First-principles data

crystal; space group; system; functional; remark; V/N [A^3/atom]
Al3.467Y0.533C3; R-3m; random alloy; r²SCAN; The cell didn't keep the structure that is given, since its atoms moved up to 1.5 Å from their sites, so its values are those of a distorted form; 13
Ba3V1.5P0.5O8; R-3m; random mixed crystal; r²SCAN; -; 16